r2SCAN+rVV10 run on triclinic C12H10Cl2NNaO5 (#2) finished: elastic constant C24 = -0.4 GPa, elastic constant C25 = 2.6 GPa, elastic constant C26 = -7.2 GPa, elastic constant C34 = 0.2 GPa, elastic constant C35 = 6.0 GPa, elastic constant C36 = -3.0 GPa
HSE06 run on hexagonal In2BP3O12 (#176) finished: computed smallest direct gap = 6.06 eV, computed SOC-corrected band gap = 6.06 eV
r2SCAN run on trigonal Cs3Bi2F9 (#150) finished: energy above the convex hull = 37 meV/atom, cohesive energy = 3.80 eV atom⁻¹, density = 4.67 g/cm3, E_form (SOC) = -2.681 eV atom⁻¹
r2SCAN run on hexagonal Ti6MnSn2 (#189) finished: DOS at EF = 0.64 per eV per atom
r2SCAN run on Ca3Pd3Ge2 (Pnma) finished: enthalpy of formation = -0.81 eV atom⁻¹
r2SCAN run on rhombohedral HfAu4Al2 (#166) finished: Re εr at 633 nm wavelength = -7.8, imaginary part of the dielectric function at 633 nm = 11
r2SCAN run on Y3NbPt12 (P4/mmm) finished: unscreened Drude ħω_p = 3.46 eV, lowest plasmon energy = 12.90 eV, total solar absorptance of an opaque surface = 43 %, daylight transmission at 10 nm thickness = 12 %, spectral width of the hyperbolic regime = 0.00 eV, avg. Im ε_inter for λ from 800 to 2500 nm = 22
r2SCAN run on Sr2Au4GaSi3 (P-4m2) finished: PDOS(EF) of strontium 4d orbitals per eV per atom of Sr = 0.38, PDOS(EF) of gold 5d orbitals per eV per atom of Au = 0.12, PDOS(EF) of gallium 4s orbitals per eV per atom of Ga = 0.12, PDOS(EF) of gallium 4p orbitals per eV per atom of Ga = 0.38, PDOS(EF) of silicon 3p orbitals per eV per atom of Si = 0.47
r2SCAN run on orthorhombic CaYRhGa (#38) finished: Im ε_inter at ħω = 3 eV = 9.9, Im ε_inter at ħω = 5 eV = 4.3
r2SCAN+rVV10 run on tetragonal CaAl2Se4 (#125) finished: enthalpy of formation = -1.39 eV atom⁻¹
r2SCAN+U run on triclinic Cu2Ti3V(PO4)6 (#1) finished: n(Cu 3d) per atom summed over filled states = 9.6, barycentre of the filled part of the Cu 3d band referenced to the Fermi energy = -1.43 eV, n(Ti 3d) per atom summed over filled states = 1.9, barycentre of the filled part of the Ti 3d band referenced to the Fermi energy = -5.95 eV, n(V 3d) per atom summed over filled states = 3.0, barycentre of the filled part of the V 3d band referenced to the Fermi energy = -2.87 eV
r2SCAN run on monoclinic Rb2Cu3InF12 (#12) finished: n(In 5p) per atom summed over filled states = 0.5, barycentre of the filled part of the In 5p band referenced to the Fermi energy = -5.19 eV, n(F 2p) per atom summed over filled states = 5.7, barycentre of the filled part of the F 2p band referenced to the Fermi energy = -4.31 eV
r2SCAN+U shifted to the HSE06 gap run on monoclinic Na3MoF7 (#8) finished: E_onset (direct absorption, α = 1/μm) = 5.08 eV, computed onset–gap separation (E_onset − E_gap) = 1.23 eV, E_onset (direct absorption, α = 10/μm) = 7.33 eV, α_dir(589 nm) = 0.00 per μm, η_max of an ideal 0.5 μm thick solar cell (direct transitions only) = 0.0 %
r2SCAN+U run on monoclinic CaCr(PO4)2 (#12) finished: G-modulus = 58.7 GPa, Young's modulus E = 144 GPa, Poisson's ratio ν = 0.22, density = 3.34 g/cm3, modulus of hydrostatic compression = 76.3 GPa, elastic anisotropy index Aᵁ = 0.68
r2SCAN run on Dy2O2S (P-3m1) finished: Dy–O nearest-neighbor distance = 2.26 Å, Dy–S nearest-neighbor distance = 2.87 Å
r2SCAN run on rhombohedral CrTi3S6 (#148) finished: DOS at EF = 0.42 per eV per atom
r2SCAN run on tetragonal HfRhPt2 (#123) finished: enthalpy of formation = -1.08 eV atom⁻¹
r2SCAN run on orthorhombic BaMg2Ir (#63) finished: ⟨V_Bader⟩(Ba) = 30.6 Å³, ⟨V_Bader⟩(Mg) = 12.4 Å³, ⟨V_Bader⟩(Ir) = 48.8 Å³
r2SCAN+rVV10 run on triclinic RbTlHg2Cl8 (#2) finished: Hg–Cl nearest-neighbor distance = 2.35 Å, Tl–Cl nearest-neighbor distance = 2.47 Å, Rb–Cl nearest-neighbor distance = 3.17 Å
r2SCAN run on tetragonal MgTiZn2 (#123) finished: net magnetic moment μ = 0.00 μ_B/atom
r2SCAN+U run on triclinic Co5(P2O7)4 (#2) finished: energy above the convex hull = 128 meV/atom, density = 3.02 g/cm3
r2SCAN shifted to the HSE06 gap run on orthorhombic Bi(SeO3)Cl (#62) finished: E_onset (direct absorption, α = 1/μm) = 5.13 eV, computed onset–gap separation (E_onset − E_gap) = 0.17 eV, E_onset (direct absorption, α = 10/μm) = 5.20 eV, α_dir(589 nm) = 0.00 per μm, η_max of an ideal 0.5 μm thick solar cell (direct transitions only) = 0.0 %
r2SCAN+rVV10 shifted to the HSE06 gap run on ZnIn2Se2S2 (C2) finished: refractive index along the b axis at 589 nm = 2.67, 589 nm index of refraction with vibration direction nearly normal to (001) = 2.70, n (λ = 589 nm, E at 4° to a) = 2.82
r2SCAN run on cubic CaYRhPt (#216) finished: 400–700 nm absorption cross section per volume of a sphere in water in the small-particle limit = 32 μm²/μm³, 700–1350 nm absorption cross section per volume of a sphere in water in the small-particle limit = 4.4 μm²/μm³